DFT results

1. Nd2Be2SiO7 (space group P-421m): r²SCAN average self-force constant of Nd 242 N/m, average self-force constant of Be 256 N/m, average self-force constant of Si 715 N/m, average self-force constant of O 270 N/m